Calculated properties

amorphous In-Ga-O with In:Ga = 1:5, Ga atom (neighbours O at 1.80, 1.81, 2.03 and 2.03 Å; nearest metal Ga at 2.76 Å; 2.16 Å from the defect) at an O vacancy (charge +2; the missing O was bonded to 3 Ga; nearest metals Ga at 2.2 Å, Ga at 2.3 Å, Ga at 2.3 Å, Ga at 3.4 Å and In at 3.4 Å) | HSE06 ΔSCF on r2SCAN geometries (remark: not checked against measurements; a learned potential made the glass; without the cell's charged background, about 0.2 eV higher per unit of positive charge) | core-level Ga 2p binding-energy shift (relative to its element's mean in the defect-free film): 0.64 eV
formation of [Au(C₂H₂N₃)₂]⁻ from [Au(C₂H₃N₃)(OH)] and C₂H₂N₃⁻ in aqueous solution with release of H₂O, ligand, in any protonation state: 1,2,4-triazole | ωB97M-V/SMD//B3LYP-D4 with no outer waters (remark: this method missed its lab check; the method's mean absolute error on like measurements is 9.3 log units) | log10 of the binding constant at 25 °C: 14.7 | standard Gibbs energy of reaction at 25 °C: -83.8 kJ/mol
AlN(101̄0) surface with each top-layer Al capped by one OH and each top-layer N by one H, band of the O-H stretch of weakly hydrogen-bonded OH bonded to Al (3 modes per cell) at the reacting site before the step O-H* + Hf(NMe2)4 → O-Hf(NMe2)3* + HNMe2, simulation cell of 0.9 nm² | rev-vdW-DF2 | mean length of the stretching bonds: 0.976 Å
reaction Cu(P(CH3)3)(Cp)* → Cu(P(CH3)3)* + (Cp)* on Al-terminated θ-CuAl2(001) precovered with 6.6 CH3 per nm², A = 1.83 nm² | harmonic transition-state theory on RPBE//rev-vdW-DF2 (remark: the saddle has no imaginary mode on a rigid slab; the surface itself rearranges; the layer rearranges into a higher form than its reference, and a lower one may exist; may be too fast, as any rise to the separated fragments isn't counted) | log10 of the reaction probability per collision from the gas (300 °C, if the layer doesn't block it): -30.6
ZrCp(NMe2)3 adsorbed on bare wurtzite ZnO(10-10), adsorbed as the whole molecule, 0.54 per square nanometre | r2SCAN+rVV10 (remark: partly dissociated, with a bond stretched by over 18%) | shortest bond from adsorbate Zr to surface O: 2.16 Å | shortest bond from adsorbate N to surface Zn: 1.98 Å | largest change in Zr-N bond length on adsorption: 0.395 Å | largest change in Zr-C bond length on adsorption: -0.076 Å | largest change in C-N bond length on adsorption: 0.033 Å
the reaction Ni(CH2CHCH2)* → Ni(CH2CHCH)* + H* on Al-terminated NiAl(100) | rev-vdW-DF2 (remark: this method missed its lab check) | activation barrier from the adsorbed reactant: 0.85 eV
amorphous In-Zn oxide (In:Zn = 1:2), In atom (bonded to 4 O and 1 H; to 5 O without the defect; 1.95 Å from the defect) at an O vacancy holding two H (charge +2; as one H on metal and a hydroxyl; the missing O was bonded to 2 In and 2 Zn; nearest metals Zn at 1.9 Å, In at 2.4 Å, Zn at 2.7 Å, In at 2.7 Å and Zn at 3.1 Å) | HSE06 on r2SCAN geometries (remark: such values missed their lab check, which had only other elements; a learned potential made the glass) | quadrupole coupling C_Q of ¹¹⁵In: 284 MHz
amorphous In-Ga-Zn-O (In:Ga:Zn = 2:1:2), O atom (bonded to 1 Ga and 2 Zn; to 1 Ga and 3 Zn without the defect; 3.25 Å from the defect) at an O vacancy (charge +2; the missing O was bonded to 1 In, 1 Ga and 1 Zn; nearest metals Ga at 1.9 Å, Zn at 2.0 Å, In at 2.6 Å, Ga at 3.3 Å and Ga at 3.3 Å) | LAK on r2SCAN geometries (remark: such values missed their lab check; a learned potential made the glass; includes a lasting rearrangement of the glass) | quadrupole coupling C_Q of ¹⁷O: -3.91 MHz
3C-SiC (F-43m) with S on 3.12% of the C sites (1.5×10²¹ cm⁻³), periodic array of neutral dopants, at the undoped r2SCAN lattice, no spin-orbit coupling | LAK on r2SCAN geometries (remark: not checked against measurements) | Fermi level above the conduction band edge (undoped host with as many electrons in rigid bands): 0.940 eV | density of states at the Fermi level (undoped host with as many electrons in rigid bands): 5.6e+21 per eV per cm³
the reaction Si2Cl6* → 2 SiCl3* on Si-terminated C54-TiSi2(111) precovered with 5.1 I per nm², 1.36 nm² cell | harmonic transition-state theory on RPBE//rev-vdW-DF2 (remark: the surface itself rearranges; the barrier may be too low, as DFT didn't follow the whole path; may be too fast, as any rise to the separated fragments isn't counted; the reactant is unbound in this method, so this means little) | log10 of the forward rate constant in s⁻¹ (200 °C): -23.4 | log10 of the forward rate constant in s⁻¹ (300 °C): -17.0 | log10 of the forward rate constant in s⁻¹ (400 °C): -12.5
bulk InN (P63mc) in which selenium occupies 6.25% of the nitrogen positions (impurity density 2.0×10²¹ cm⁻³), periodically doped with neutral impurities, r2SCAN cell parameters from before doping | r2SCAN (remark: the same calculation in HSE06 missed its lab check) | change from spin-orbit coupling in the optical effective mass (undoped host with as many electrons in rigid bands): 0.0 %
dissociation of adsorbed CH₃C(O)₂CHC(CH₃)O into adsorbed acetylacetonate and adsorbed O on Rh(100), acac: acetylacetonate | harmonic transition-state theory on rev-vdW-DF2 (remark: this method missed its lab check on barriers) | log10 of the forward rate constant in s⁻¹ (200 °C): 10.6 | log10 of the forward rate constant in s⁻¹ (300 °C): 11.0 | log10 of the forward rate constant in s⁻¹ (400 °C): 11.3 | log10 of the backward rate constant in s⁻¹ (300 °C, per site at unit coverages): 4.6
hexagonal La2O3 (P-3m1), Ge on La's site next to Ge on La's site, in its lowest form at each charge | HSE06 (remark: not checked against measurements) | lowest principal value of the elastic dipole (positive if it expands the crystal) (charge -2, Fermi level at the valence band top): 2.9 eV | middle principal value of the elastic dipole (positive if it expands the crystal) (charge -2, Fermi level at the valence band top): 9.6 eV | highest principal value of the elastic dipole (positive if it expands the crystal) (charge -2, Fermi level at the valence band top): 15.9 eV
orthorhombic antipolar Hf₀.₅Zr₀.₅O₂ (space group No. 61, Pbca) containing zinc on 3.12% of its cation sites and charge-balancing oxygen vacancies on 1.56% of its O sites, in-plane cell vectors of the polar phase's (001) plane scaled by -2% biaxial strain, own orientation of lowest energy, one special quasi-random Zr₁₆Hf₁₅ZnO₆₃ cell | r2SCAN+rVV10 | mean Bader charge of Zn: 1.37 e | mean Bader charge of Hf: 2.73 e | mean Bader charge of Zr: 2.69 e | mean Bader charge of O: -1.35 e
amorphous In-Ga-Zn-O (In:Ga:Zn = 1:1:4), Zn atom (with a share of the trapped electrons; neighbours O at 2.03, 2.03 and 2.04 Å; nearest metal Zn at 2.67 Å; 1.66 Å from the defect) at an O vacancy with one H 3.4 Å away (charge -1; as H on metal; the missing O was bonded to 1 Ga and 2 Zn; the metals nearest to the vacant site are Zn at 1.6 Å, Zn at 1.7 Å, Zn at 2.1 Å, Zn at 2.2 Å and Zn at 3.3 Å) | HSE06 on r2SCAN geometries (remark: such values missed their lab check; a learned potential made the glass; it may ionize in a larger cell; metals trap two of the electrons, and in HSE06 such forms are almost never as stable as charge +1; includes a lasting rearrangement of the glass) | quadrupole coupling C_Q of ⁶⁷Zn: 19.2 MHz | field-gradient asymmetry η: 0.14
Si2N2O (Cmc21), Mn on Si's site, charge -1, spin 2, about C1 symmetry, nucleus: N with 2 Si at 1.67 Å and 1 Mn at 1.96 Å, 1.96 Å from the atom with the most spin | HSE06 | principal ¹⁴N hyperfine value (smallest in size): 2.66 MHz | principal ¹⁴N hyperfine value (middle in size): 3.58 MHz | principal ¹⁴N hyperfine value (largest in size): 4.74 MHz | core-polarization part of the isotropic ¹⁴N hyperfine coupling: -0.54 MHz